First-principles data

Q: What does DFT-r2SCAN give for amorphous La85Al9Si6 oxide (remark: a learned potential made the glass)?
A: The static relative permittivity is 23.0.

Q: What does DFT-r2SCAN give for amorphous Zr–La–Si–Hf–O (12.9 at.% Zr, 9.8 at.% La, 7.7 at.% Si, 4.5 at.% Hf and 65 at.% O) (remark: a learned potential made the glass)?
A: The static relative permittivity is 17.0.

Task: estimate the r2SCAN with HSE06's shift result for amorphous As48Sb14Se38 (remark: a learned potential made the glass).
Answer: real part of the refractive index at 1550 nm 3.354

Q: What does DFT-r2SCAN give for amorphous Zn65In35 oxide (remark: a learned potential made the glass)?
A: The static relative permittivity is 14.0.

Q: What does r2SCAN with HSE06's shift give for amorphous Zr81Ti19 oxide (remark: a learned potential made the glass)?
A: The calculated optical band gap (Tauc) is 4.54 eV and the real part of the refractive index at 633 nm is 2.221.

Task: estimate the a learned potential result for amorphous GeSiTe (atomic ratio Ge:Si:Te = 22:9:69).
Answer: mass per unit volume 5.030 g/cm^3, atomic density 28.43 atoms/nm³ and mean number of nearest neighbours per atom 2.692

Q: What does DFT-HSE06 give for amorphous Si74Mg26 oxynitride with 32% N (remark: a learned potential made the glass)?
A: The calculated gap with tail states is 4.31 eV.

Q: What does r2SCAN+rVV10 give for amorphous Si–Al–B–O (23.9 at.% Si, 8.1 at.% Al, 3.2 at.% B and 64.8 at.% O) (remark: a learned potential made the glass)?
A: The density (d) is 2.306 g/cm^3, the E is 69.7 GPa, the mean cation coordination number is 3.93, the average bond length d_avg is 1.632 angstrom and the formation energy is -2.94 eV atom⁻¹.

Task: estimate the r2SCAN+rVV10 result for amorphous Sn–In–Si–Al–O (14.8 at.% Sn, 9.5 at.% In, 8.8 at.% Si, 2.1 at.% Al and 64.7 at.% O) (remark: a learned potential made the glass).
Answer: density (d) 5.488 g/cm^3, E 104 GPa, mean cation coordination number 5.26, average bond length d_avg 1.994 angstrom and formation energy -2.13 eV atom⁻¹

Q: What does r2SCAN+rVV10 give for amorphous In–Zn–O (37.7 at.% In, 2.8 at.% Zn and 59.4 at.% O) (remark: a learned potential made the glass)?
A: The density (d) is 6.777 g/cm^3, the E is 106 GPa, the mean cation coordination number is 5.49, the average bond length d_avg is 2.152 angstrom and the formation energy is -1.76 eV atom⁻¹.

Task: estimate the r2SCAN with HSE06's shift result for amorphous GeSiSe (atomic ratio Ge:Si:Se = 21:25:54) (remark: a learned potential made the glass).
Answer: real part of the refractive index at 1550 nm 2.653

Q: What does r2SCAN with HSE06's shift give for amorphous Al–Ba–Si–B–O (22 at.% Al, 10.2 at.% Ba, 6.5 at.% Si, 2 at.% B and 59.3 at.% O) (remark: a learned potential made the glass)?
A: The calculated optical band gap (Tauc) is 5.91 eV and the real part of the refractive index at 633 nm is 1.640.